Computed values

At the r²SCAN+rVV10 level, a short-circuited TiN(111)/Hf0.5Zr0.5O2(001)/TiN(111) capacitor with a polar Pca2_1 film and Ti-terminated electrodes (8 cation planes thick, ordered alloy, rock-salt TiN strained to fit the film, abrupt single-domain model, polarization counted from cubic fluorite, with 1/6 O removed for each outermost cation at its top interface, polarized toward the top interface, at the interface that the polarization points away from) (remark: not checked against measurements) shows an areal density of contacts from the film's Hf to the electrode's Ti of 12.6 per nm², a shortest length of contacts from the film's Hf to the electrode's Ti of 2.92 Å and a mean length of contacts from the film's Hf to the electrode's Ti of 3.39 Å.